DFT results

formula, system, theory, remark, initial-state chemical shift of the Ga 1s binding energy from its mean in the defect-free film [eV], "Ga 1s BE shift (initial state only, same atom, defective minus pristine) [eV]"
non-crystalline Ga₂O₃, "Ga atom (bonded to 4 O; to 5 O without the defect; 3.89 Å from the defect) at interstitial H (charge -1; as H on metal; nearest metals Ga at 1.6 Å, Ga at 2.3 Å, Ga at 2.6 Å, Ga at 2.7 Å and Ga at 3.1 Å)", DFT (r2SCAN), "not checked against measurements; a learned potential made the glass; usually not the lowest form at this charge; includes a lasting rearrangement of the glass; without the cell's charged background, about 0.2 eV higher per unit of positive charge; with the core hole its sign may differ", 0.31, 0.01
amorphous indium gallium zinc oxide with an atomic ratio of In:Ga:Zn = 1:2:1, "Ga atom (with a share of the trapped electrons; neighbours O at 1.84, 1.86 and 1.99 Å; nearest metal Ga at 2.47 Å; 1.64 Å from the defect) at an O vacancy (charge 0; the missing O was bonded to 3 Ga; nearest metals Ga at 1.6 Å, Ga at 1.6 Å, Ga at 2.4 Å, Ga at 3.2 Å and Zn at 3.4 Å)", DFT (r2SCAN), not checked against measurements; a learned potential made the glass; with the core hole its sign may differ, -0.11, 0.18
low-density amorphous structure of InGaZnO₄ at 5.24 grams per cubic centimetre, "Ga atom (bonded to 4 O; 3.79 Å from the defect) at an O vacancy (charge 0; the missing O was bonded to 1 In, 1 Ga and 1 Zn; nearest metals Ga at 1.4 Å, Zn at 1.8 Å, In at 2.2 Å, Zn at 3.0 Å and In at 3.5 Å)", DFT (r2SCAN), not checked against measurements; a learned potential made the glass; with the core hole its sign may differ, -0.06, -0.17
amorphous In-Ga-Zn oxide (In:Ga:Zn = 2:1:2), "Ga atom (bonded to 5 O; 3.26 Å from the defect) at interstitial H (charge +1; as a hydroxyl; nearest metals Ga at 2.3 Å, Ga at 2.5 Å, Zn at 2.7 Å, Ga at 3.3 Å and In at 3.3 Å)", DFT (r2SCAN), "not checked against measurements; a learned potential made the glass; includes a lasting rearrangement of the glass; without the cell's charged background, about 0.2 eV higher per unit of positive charge; with the core hole its sign may differ", 0.08, 0.11